Simulation summary

At the RPBE level, MoOS [#216] shows a maximum site-projected spin moment of 1.722 μB.